Computed values

* RuNb8O9 (Pmmm): DFT (r2SCAN) formation energy from the elements -2.06 eV atom⁻¹
* full-Heusler Fe2TiGe, elements: metals: DFT (r2SCAN) minimum anti-site pair energy 2.07 eV
* hexagonal CaZnS2 (#186), Sb_S defect: the study of a defect (r²SCAN, against HSE06's band edges) ΔEf of the defect at midgap under optimal growth conditions for its formation 0.99 eV
* rhombohedral ScHfTi2N4 (#160): DFT (r2SCAN) theoretical density 7.44 g/cc, E_compound − E_competing phases 38 meV atom⁻¹, E_coh 6.85 eV atom⁻¹, total DOS at the Fermi energy 0.30 per eV per atom
* hexagonal Mo3Fe3GeP2 (#189): DFT (r2SCAN) net spin moment 0.00 μB per atom
* monoclinic GeSeS (#7): r²SCAN+D4 modulus of rigidity (G) 8 GPa, modulus of elasticity in tension 20 GPa
* cubic Ru2AlGe (#225), (110) slab: DFT (r2SCAN) surface energy σ 1.96 J/m²
* rhombohedral SrCa2Cd2As2Se2 (#166): DD-RSH-CAM with spin-orbit coupling calculated DD-RSH-CAM Eg(min. direct) − Eg(fundamental) 0.01 eV